Simulation summary

formula	symmetry	case	theory	remark	result
cuprite (dicopper oxide)	-	(311) facet, 3.8 Å film	HISS	doubtful: it includes the strain energy of another functional's geometry	surface energy 1.07 J/m2
AlGaNP(110) surface	Pmc21	15.2 Å film	r²SCAN	-	electron affinity 4.04 eV
NiRh4Ca2B4	Fmmm	substitutional Au impurity at the Rh site (site 1 of 2), 1 in 12	SOGGA	-	density of states within about 0.4 eV of the Fermi level 0.221 states/eV per atom
Os2Th	Fd-3m	neutral vacant Th site, 24-atom cell	HSE12	-	density of states within about 0.4 eV of the Fermi level 0.577 states/eV per atom
AlNiHf	P-62m	-	r²SCAN	-	energy of formation -0.68 eV/atom
Ag3LiBr4	I-42m	substitutional Pb impurity at the Li site, 1 in 4	r²SCAN	-	substitution energy 3.62 eV
YMg5(101) surface	P4/mmm	6.7 Å film	TM	-	work function 3.60 eV
SnSc4C2Se(11-20) surface	P-6m2	8.5 Å film	LDA	doubtful: it includes the strain energy of another functional's geometry	surface energy 1.71 J/m2
Cu4Ni(101) surface	I4/mmm	7.4 Å film	PET-OMat-S (machine-learned potential)	-	surface energy 1.86 J/m2
In3ZrHf2	-	(010) surface slab, about 13 Å thick ({110} on the underlying tetragonal axes), with Cd for the outermost In	HSEsol+SOC	-	calculated band gap 0.00 eV
TaLaCa2N4	Pmn21	neutral Ca-on-Ta antisite, 32-atom cell	r²SCAN	-	net spin moment of the cell 3 μB; largest spin moment on one atom 0.601 μB
Pt3SnS2Se6	-	two-dimensional (2D) nanosheet	BEEF-vdW	doubtful	electron affinity 4.90 eV